Calculated properties

Si(111), with one H on each top Si atom, those unreacted Si-H bonds that were held in place (4 per cell) around the step Si-H* + SiMe3(NMe2) → Si-SiMe3* + HNMe2, 1.2 nm² cell / finite-field PBEsol (remark: not checked against measurements; the product may have lower forms; each bond is taken as a local mode) / summed infrared intensity of their stretches (after the step, field normal to the surface) 41 km/mol
Q³ α-cristobalite SiO2(101) surface (4.9 SiOH nm⁻²), those unreacted O-H bonds that were held in place (5 per cell) around the step O-HfCl3* + MeOH → O-HfCl2(OMe)* + HCl (earlier: HfCl4 binds at O-H and loses Cl as HCl), cell area 1.6 nm² / finite-field PBEsol (remark: not checked against measurements; the product may have lower forms; each bond is taken as a local mode) / summed infrared intensity of their stretches (after the step, field normal to the surface) 123 km/mol